First-principles data

* CdHgSe₂ [P3m1], (0001) biaxial strain, ε = +1%: r²SCAN+D4 (remark: doubtful: the gap is so narrow that the bands may be crossed or inverted) calculated band gap 0.07 eV
* SnGeSeTe [Pmc21], -1% biaxial strain in the (100) plane: DFT-LDA energy relative to the unstrained cell 1.005 meV/atom, mean in-plane stress, positive in tension -0.628 GPa
* ClGa₂ITe₂, isolated sheet: DFT (PBEsol) (remark: doubtful: the k-points may have missed a band edge, or a crossing of bands) mean electron mass 0.36 m_e
* TiW₂ [Cmmm], (001) biaxial strain, ε = +0.75%: EAM (force field) energy relative to the unstrained cell 2.436 meV/atom, mean in-plane stress, positive in tension 3.121 GPa
* SnSSe, sheet: HSE06@PBE electron affinity 5.13 eV
* NaSb₂Se₄Tl [C2/m], ε_[001] = -1%, uniaxial: DFT (PBE) volume 28.3 Å³/atom
* HfSiTi [P6₃/mmc], (0001) biaxial strain, ε = +2.4%: DFT (PBEsol) energy relative to the unstrained cell 18.17 meV/atom, mean in-plane stress, positive in tension 7.085 GPa
* CaLaMoO₆Tl [F4̄3m]: PET-OMat-S (machine-learned potential) volume 14.5 Å³/atom
* YGa3 [Pm-3m], at 10 GPa: PET-OMAD-S (machine-learned potential) volume 16.7 Å³/atom
* Mo₂NbTa [P2/m]: DFT (PBE) (remark: without LO-TO splitting) top optical phonon 234 cm-1
* Cl₂GdP₂Ta [R3̄m]: HSEsol calculated band gap 0.00 eV
* As₃GaIn₂ [Imm2]: DFT (PBEsol) energy of formation -0.23 eV/atom
* TiCo6Al6 [P6/mmm]: DFT (PBEsol) net moment 0.15 μB/atom
* AsNb₂P₃Ta₂ [C2], ε_[100] = -1%, uniaxial: PET-OMat-S (machine-learned potential) energy relative to the unstrained cell 1.727 meV/atom, uniaxial stress, positive in tension -3.462 GPa
* BiSb₃Te₆ [R3m], (0001) biaxial strain, ε = +1.5%: PBE+D3(BJ) energy relative to the unstrained cell 2.995 meV/atom, mean in-plane stress, positive in tension 0.977 GPa
* Nb₂O₁₀SbTa [Pm]: r2SCAN meta-GGA (remark: doubtful) mean distance to the nearest neighbour 1.894 Å
* CdMgO₆Sn₂ [R3], ε_[11̄00] = +1%, uniaxial: MACE-MPA-0 (machine-learned potential) energy relative to the unstrained cell 0.720 meV/atom, uniaxial stress, positive in tension 1.843 GPa
* AsIPbZn [Pmm2]: MACE-MPA-0 (machine-learned potential) lowest optical phonon at the zone centre (negative if imaginary) 34.41 cm⁻¹
* O₆Sc₂SrZr [P2₁/c]: MACE-MPA-0 (machine-learned potential) shear modulus (Hill average) 39.30 GPa, Young's modulus (Hill average) 102.7 GPa
* MoPt2-type Ni₂V, (100) biaxial strain, ε = -1.5%: MEAM (force field) (remark: doubtful: it relaxed to a cell whose proportions differ from the given one's by over 8%) energy relative to the unstrained cell 6.935 meV/atom, mean in-plane stress, positive in tension -6.128 GPa
* GeHfN₂ [P4/mmm]: DFT (PBE) volume 11.9 Å³/atom
* MgCd3S2Se2 [Cm], -3% biaxial strain in the (001) plane: DFT (PBEsol) calculated band gap 0.91 eV
* rutile HfO2 [P42/mnm], -1% biaxial strain in the (001) plane: HSE06@PBE calculated band gap 5.81 eV; vs expt.: unstrained HfO2 (phase not stated): band gap 5.68 eV
* GeO₈Si₃ [C2/m]: MACE-MPA-0 (machine-learned potential) energy of formation -2.52 eV/atom
* SiO2 [P6222]: DFT (PBEsol) density 2.409 g/cm³, mean distance to the nearest neighbour 1.615 Å, lattice constant a 5.080 Å, lattice constant c 5.559 Å, shortest distance from Si to another atom 1.615 Å; vs expt.: density 2.53 g/cm³ (β-quartz), a = 5, c = 5.46 Å (β-quartz)
* Ag₂CoSn [Fm3̄m]: MACE-MPA-0 (machine-learned potential) (remark: without LO-TO splitting) top optical phonon 158 cm-1
* CeCo3Ag2 [P6/mmm]: PET-OMat-S (machine-learned potential) (remark: without LO-TO splitting) top optical phonon 254 cm-1
* zinc-blende SnC [F-43m]: rev-vdW-DF2 volume 16.8 Å³/atom
* alpha-OSn, +1.6% (100) biaxial strain, out-of-plane dimension fixed: DFT-LDA (remark: without LO-TO splitting) top optical phonon 455 cm-1
* C₄Si₂TaW [P3m1], (0001) biaxial strain, ε = -2.4%: DFT (PBE) volume 11.7 Å³/atom
* CaMnN2 [P63/mmc], spins ferromagnetic: DFT (PBE) lattice constant a 3.082 Å, lattice constant c 10.62 Å, density 4.676 g/cm³, mean distance to the nearest neighbour 2.147 Å
* O₆Pb₂SnZr [I4mm]: SevenNet-l3i5 (machine-learned potential) lowest optical phonon at the zone centre (negative if imaginary) -86.60 cm⁻¹